Calculated properties

Calculations on Sc2Ta3Ir5 (P2_1/m, no. 11) with r2SCAN yield a ρ of 16.27 g/cm3, a formation energy ΔEcp relative to the most competing phases of 19 meV atom⁻¹, an atomization energy per atom of 7.58 eV/atom and a N(EF) of 0.43 per eV per atom.

Calculations on Ti2Nb7WSe16 (P-6m2, no. 187) with r2SCAN+rVV10 yield a ρ of 6.78 g/cm3, a formation energy ΔEcp relative to the most competing phases of 11 meV atom⁻¹, an atomization energy per atom of 5.25 eV/atom and a N(EF) of 0.23 per eV per atom.

Calculations on Ca2TiSe4 (Cm) with r2SCAN yield a ρ of 4.08 g/cm3, a formation energy ΔEcp relative to the most competing phases of 59 meV atom⁻¹, an atomization energy per atom of 4.53 eV/atom and a N(EF) of 0.12 per eV per atom.

Calculations on LiMnOs3 (P-3m1, no. 164) with r2SCAN yield a ρ of 14.61 g/cm3, a formation energy ΔEcp relative to the most competing phases of 80 meV atom⁻¹, an atomization energy per atom of 5.80 eV/atom and a N(EF) of 0.56 per eV per atom.

Calculations on HgZn2In4Se9 (P3m1, no. 156) with r2SCAN+rVV10 yield a ρ of 5.96 g/cm3, a formation energy ΔEcp relative to the most competing phases of 74 meV atom⁻¹, an atomization energy per atom of 3.04 eV/atom and a N(EF) of 0.03 per eV per atom.

With r2SCAN, we obtain for Ru3Ge7 (Im-3m, no. 229) a ρ of 8.25 g/cm3, a formation energy ΔEcp relative to the most competing phases of 88 meV atom⁻¹, an atomization energy per atom of 4.76 eV/atom and a N(EF) of 0.42 per eV per atom.

With r2SCAN, we obtain for TiAuGa (F-43m, no. 216) a ρ of 9.44 g/cm3, a formation energy ΔEcp relative to the most competing phases of 17 meV atom⁻¹ and an atomization energy per atom of 4.10 eV/atom.

With r2SCAN+rVV10, we obtain for LiTl2CuSiTe4 (Cm, no. 8) a ρ of 6.71 g/cm3, a formation energy ΔEcp relative to the most competing phases of 15 meV atom⁻¹ and an atomization energy per atom of 3.17 eV/atom.

Calculations on LaGa3O6 (C2/c, no. 15) with r2SCAN yield a ρ of 5.99 g/cm3, a formation energy ΔEcp relative to the most competing phases of 14 meV atom⁻¹ and an atomization energy per atom of 5.46 eV/atom.

Calculations on CSb3 (C2/m, no. 12) with r2SCAN+rVV10 yield a ρ of 6.08 g/cm3, a formation energy ΔEcp relative to the most competing phases of 138 meV atom⁻¹, an atomization energy per atom of 3.89 eV/atom and a N(EF) of 0.07 per eV per atom.

Calculations on CoTi2WN5 (Pm) (no spin) with r2SCAN yield a ρ of 7.50 g/cm3, an atomization energy per atom of 6.02 eV/atom and a N(EF) of 0.158 per eV per atom.

Calculations on Co2IrO4 (C2/m, no. 12) with r2SCAN+U yield a ρ of 7.88 g/cm3 and a formation energy ΔEcp relative to the most competing phases of 157 meV atom⁻¹.